We ran r²SCAN+U+rVV10 on NiSeO3 (C2/m) and found that its nearest neighbours (Se–O) is 1.71 Å and its nearest neighbours (Ni–O) is 2.02 Å.